With PET-MAD-S 1.6 (machine-learned potential), we obtain for Zn<sub>3</sub>IrZr<sub>4</sub> in Pmmm, orthorhombic (remark: doubtful: it relaxed to a cell whose proportions differ from the given one's by over 8%; without LO-TO splitting) a maximum zone-center phonon frequency (no LO-TO splitting) of 232 cm⁻¹.

Calculations on Ti5W4Al in P4/mmm with DFT-r2SCAN yield a lattice constant a of 3.202 Å, a lattice parameter c of 15.57 Å, a ρ<sub>calc</sub> of 10.42 g cm⁻³ and an average nearest-neighbor distance of 2.721 Å.

With PBEsol+SOC, we obtain for triuranium octoxide in Cmmm, orthorhombic ((010) in-plane biaxial strain of +2.25%) (remark: doubtful) a density of electronic states g(E) within roughly 0.4 eV on either side of the Fermi level of 0.964 states/eV per atom, a largest on-site spin moment of 0.468 Bohr magnetons and a maximum absolute local orbital moment of 0.734 Bohr magnetons.

Experimentally, unstrained AlCu3 (bcc, Im-3m) has a Young's modulus of 81.4 GPa (polycrystal, 873 K). Calculations on AlCu<sub>3</sub> in Pm-3m, cubic (fixed Ni<sub>3</sub>Al cell) with DFT-r2SCAN yield a density of electronic states g(E) within roughly 0.2 eV on either side of the Fermi level of 0.267 states/eV per atom, an average electron speed at the Fermi level of 11.33 10⁵ m/s, a VRH shear modulus G of 71.72 GPa, an E<sub>Hill</sub> of 195.3 GPa, an elastic modulus C<sub>11</sub> of 268.3 GPa and an elastic modulus C<sub>12</sub> of 219.2 GPa.

With DFT-HSE06, we obtain for ZrTi2MoZn2 in Cmmm a density of electronic states g(E) within roughly 0.2 eV on either side of the Fermi level of 0.680 states/eV per atom.

Calculations on SnCd<sub>2</sub>MgO<sub>4</sub> in Imm2, orthorhombic (at a pressure of 5 GPa) with DFT-r2SCAN yield a density of electronic states g(E) within roughly 0.2 eV on either side of the Fermi level of 0.049 states/eV per atom.

Calculations on Ag4HF3 in Pm-3m with MN12-L yield a CBM effective mass of 0.46 m_e.

Calculations on Ag5F4I in I4/m (+1.5% biaxial strain in the (001) plane) with DFT-HSE06 yield a calculated band gap of 1.71 eV.